First-principles data

MnV2O6 in P42/mnm; HSE06, on the structure from r2SCAN+U; electronic permittivity 8.43
CaSnTe2 in P4/mmm; r2SCAN+rVV10; lowest optical vibration -23 cm⁻¹; highest vibration at Γ, with the longitudinal shift 182 cm⁻¹
triclinic Cs(OF2)(PF6) in #2; r2SCAN+rVV10; energy of formation -2.2 eV/atom
rhombohedral PbRe2O6 in #166; r2SCAN+rVV10; density 9.70 g/cm³; energy above competing phases 10 meV/atom; cohesive energy 5.68 eV/atom; states at Fermi level 0.25 per eV per atom
hexagonal Rb2I3O8(IO3) in #173, temperature: 300; Boltzmann equation in the hybrid HSE06; mean width of the phonons, as a share of their frequency, at 300 K by the Boltzmann equation in HSE06 8.99 %
tetragonal Cs4MgBi2 in #140; r²SCAN; net moment 0.1 μB/atom
rhombohedral MgGa2Se4 in #166; r2SCAN+rVV10; density 4.74 g/cm³; energy above competing phases 11 meV/atom; cohesive energy 3.58 eV/atom
monoclinic LaNdO2(O2) in #8; r²SCAN; bulk modulus 135 GPa
rhombohedral ThMg4As4 in #166; r2SCAN+rVV10; volume 23 Å³/atom
monoclinic Se2S in #5; r2SCAN+rVV10; shear modulus 10 GPa; Young's modulus 26 GPa
Li10Au3Zn4GaAl2As10 in C2, (11-1) surface; r²SCAN; surface energy 0.5 J/m2
Ge3SiO8 in Pmmm, temperature: 300; r²SCAN; lattice thermal conductivity in its best direction at 300 K by the Boltzmann equation in r2SCAN 52.54 W/(m K); mean lattice thermal conductivity with one isotope of each element at 300 K by the Boltzmann equation in r2SCAN 40.38 W/(m K); share of the heat-carrying phonons' scattering that is by four-phonon collisions at 300 K by the Boltzmann equation in r2SCAN 2.5 %; free path beyond which half of the heat is carried at 300 K by the Boltzmann equation in r2SCAN 59.6 nm; lattice thermal conductivity along a at 300 K by the Boltzmann equation in r2SCAN 33.58 W/(m K); lattice thermal conductivity along b at 300 K by the Boltzmann equation in r2SCAN 29.44 W/(m K)